When orthorhombic Ba2 O6 Ti1 Zr1 (space group Pmm2, orthorhombic) is calculated with DFT (r2SCAN) (remark: doubtful: it includes the strain energy of another functional's geometry), the formation enthalpy is -3.50 eV per atom.